With r2SCAN with HSE06's shift, we obtain for non-crystalline 74.9HfO2·11.7Ta2O5·13.4SiO2 (remark: a learned potential made the glass) a calculated Tauc gap of 5.14 eV and a refractive index n at λ = 633 nm of 2.021.

With r2SCAN with HSE06's shift, we obtain for non-crystalline Ga19Ag5Ge42Se34 (remark: a learned potential made the glass; this method failed a lab check: Tauc gap, between like materials) a calculated Tauc gap of 0.483 eV.

Calculations on non-crystalline Ge29Si19Te52 with r2SCAN with HSE06's shift (remark: a learned potential made the glass; this method failed a lab check: Tauc gap, between like materials) yield a calculated Tauc gap of 0.602 eV.

Calculations on amorphous Y30Ta26Ti26Al18 oxide with r2SCAN with HSE06's shift (remark: a learned potential made the glass) yield a calculated Tauc gap of 4.44 eV and a refractive index n at λ = 633 nm of 2.071.

With r2SCAN with HSE06's shift, we obtain for non-crystalline Ge19Te44S37 (remark: a learned potential made the glass; this method failed a lab check: Tauc gap, between like materials) a calculated Tauc gap of 0.885 eV.

Calculations on amorphous Sn67In17Ge9Si7 oxide with r2SCAN with HSE06's shift (remark: a learned potential made the glass) yield a calculated Tauc gap of 2.47 eV and a refractive index n at λ = 633 nm of 2.012.

Calculations on non-crystalline Hf0.62La0.38O1.164N0.431 with r2SCAN with HSE06's shift (remark: a learned potential made the glass) yield a calculated Tauc gap of 3.68 eV and a refractive index n at λ = 633 nm of 2.263.

Calculations on non-crystalline 31.6Ta2O5·38.2HfO2·30.3BaO with r2SCAN with HSE06's shift (remark: a learned potential made the glass) yield a calculated Tauc gap of 4.93 eV and a refractive index n at λ = 633 nm of 2.006.

With r2SCAN with HSE06's shift, we obtain for non-crystalline 59SnO2·30GeO2·11WO3 (remark: a learned potential made the glass) a calculated Tauc gap of 3.16 eV and a refractive index n at λ = 633 nm of 1.945.

Calculations on non-crystalline (In2O3)0.786(WO3)0.214 with r2SCAN with HSE06's shift (remark: a learned potential made the glass) yield a calculated Tauc gap of 2.83 eV and a refractive index n at λ = 633 nm of 2.114.

With r2SCAN with HSE06's shift, we obtain for amorphous Si50Ca26Y24 oxynitride with 47% N (remark: a learned potential made the glass) a calculated Tauc gap of 4.31 eV and a refractive index n at λ = 633 nm of 1.937.

Calculations on non-crystalline 63HfO2·37BaO with r2SCAN with HSE06's shift (remark: a learned potential made the glass) yield a calculated Tauc gap of 5.31 eV and a refractive index n at λ = 633 nm of 1.961.

With r2SCAN with HSE06's shift, we obtain for non-crystalline 50SiO2·50ZrO2 (remark: a learned potential made the glass) a calculated Tauc gap of 5.53 eV and a refractive index n at λ = 633 nm of 1.800.

With r2SCAN with HSE06's shift, we obtain for amorphous Si71Al29 oxynitride with 28% N (remark: a learned potential made the glass) a calculated Tauc gap of 5.65 eV and a refractive index n at λ = 633 nm of 1.683.

Calculations on amorphous Zr80Y13Al7 oxide with r2SCAN with HSE06's shift (remark: a learned potential made the glass) yield a calculated Tauc gap of 5.10 eV and a refractive index n at λ = 633 nm of 2.142.

Calculations on non-crystalline 47ZrO2·31HfO2·16SiO2·6TiO2 with r2SCAN with HSE06's shift (remark: a learned potential made the glass) yield a calculated Tauc gap of 4.93 eV and a refractive index n at λ = 633 nm of 2.031.

With r2SCAN with HSE06's shift, we obtain for non-crystalline 54La2O3·24Y2O3·22Al2O3 (remark: a learned potential made the glass) a calculated Tauc gap of 5.27 eV and a refractive index n at λ = 633 nm of 1.978.

Calculations on amorphous Al54Hf46 oxynitride with 25% N with r2SCAN with HSE06's shift (remark: a learned potential made the glass) yield a calculated Tauc gap of 4.34 eV and a refractive index n at λ = 633 nm of 2.041.

With r2SCAN with HSE06's shift, we obtain for non-crystalline 69.4HfO2·15.6La2O3·15SiO2 (remark: a learned potential made the glass) a calculated Tauc gap of 5.59 eV and a refractive index n at λ = 633 nm of 1.999.

Calculations on non-crystalline 50GeO2·36.4TiO2·8Ta2O5·5.7La2O3 with r2SCAN with HSE06's shift (remark: a learned potential made the glass) yield a calculated Tauc gap of 4.52 eV and a refractive index n at λ = 633 nm of 1.987.

With r2SCAN with HSE06's shift, we obtain for amorphous Nb7W5Te88 oxide (remark: a learned potential made the glass) a calculated Tauc gap of 3.56 eV and a refractive index n at λ = 633 nm of 2.179.

Calculations on non-crystalline 72HfO2·20PbO·8TiO2 with r2SCAN with HSE06's shift (remark: a learned potential made the glass) yield a calculated Tauc gap of 3.95 eV and a refractive index n at λ = 633 nm of 2.147.

Calculations on non-crystalline Sb39Te61 with r2SCAN with HSE06's shift (remark: a learned potential made the glass; this method failed a lab check: Tauc gap, between like materials) yield a calculated Tauc gap of 0.599 eV.

Calculations on amorphous Hf82Al10Mg8 oxynitride with 5% N with r2SCAN with HSE06's shift (remark: a learned potential made the glass) yield a calculated Tauc gap of 4.59 eV and a refractive index n at λ = 633 nm of 2.071.